Calculated properties

Calculations on ZnNb4Te8 (No. 216) with r2SCAN+rVV10 yield an electrons per atom (filled shells, Zn 3d) of 10, a band centre from the valence band top (filled shells, Zn 3d) of -7.07 eV, an electrons per atom (filled shells, Nb 4d) of 4.2, a band centre from the valence band top (filled shells, Nb 4d) of -2.24 eV, an electrons per atom (filled shells, Te 5s) of 1.8 and a band centre from the valence band top (filled shells, Te 5s) of -11.19 eV. Calculations on CuNi2TeO6 (No. 1) with r2SCAN+U shifted to the HSE06 gap yield a refractive index at 589 nm (at 62° from b) of 2.09, a refractive index at 589 nm (at 6° from c) of 2.17 and a refractive index at 589 nm (at 27° from a) of 2.21. With r2SCAN, we obtain for YMg4Au5 (No. 123) an interband ε2 (0.5 eV) of 96, an interband ε2 (0.75 eV) of 36, an interband ε2 (1 eV) of 23, an interband ε2 (1.25 eV) of 22, an interband ε2 (1.5 eV) of 20 and an interband ε2 (2 eV) of 14. Calculations on ZrNbFe2 (No. 225) with r2SCAN yield a states at the Fermi level of 0.72 per eV per atom. Calculations on Na4GeS4 (No. 114) with r2SCAN yield an energy above hull of 0.0 meV/atom, a cohesive energy of 3.36 eV/atom and a density of 2.39 g/cm³. Calculations on Mg8Cu2Ag (No. 12) with r2SCAN yield an interband ε2 (0.5 eV) of 74, an interband ε2 (0.75 eV) of 41, an interband ε2 (1 eV) of 43, an interband ε2 (1.25 eV) of 52, an interband ε2 (1.5 eV) of 41 and an interband ε2 (2 eV) of 20. With r2SCAN, we obtain for YCu2Zn2 (No. 129) a resistivity times mean free path along worst axis of 15.1 ×10⁻¹⁶ Ω m². Calculations on La3ThN4 (No. 65) with r2SCAN yield a volume of 18 Å³/atom. With r2SCAN, we obtain for La2RhGa7 (P-4m2) a states at the Fermi level per eV per atom of its element (La 5d) of 0.49, a states at the Fermi level per eV per atom of its element (La 4f) of 0.084, a states at the Fermi level per eV per atom of its element (Rh 4d) of 0.65, a states at the Fermi level per eV per atom of its element (Ga 4s) of 0.036 and a states at the Fermi level per eV per atom of its element (Ga 4p) of 0.19. With r2SCAN, we obtain for Mg4Pt15Sn (No. 123) a nearest neighbours (Mg–Pt) of 2.77 Å, a nearest neighbours (Pt–Pt) of 2.77 Å and a nearest neighbours (Pt–Sn) of 2.79 Å. Calculations on LiTl(IO3)4 (No. 2) with r2SCAN+rVV10 yield a field gradient Vzz (Li) of -0.06 ×10²¹ V/m², a field gradient's asymmetry (Li) of 0.76, a quadrupole coupling size (Li) of 0.058 MHz, a highest NQR line (Li) of 0.031 MHz, a field gradient Vzz (Tl) of -12.7 ×10²¹ V/m² and a field gradient's asymmetry (Tl) of 0.91. Calculations on BaNi6Al12 (R-3m) with r2SCAN yield a states at the Fermi level per eV per atom of its element (Ba 5d) of 0.19, a states at the Fermi level per eV per atom of its element (Ni 3d) of 0.25 and a states at the Fermi level per eV per atom of its element (Al 3p) of 0.17.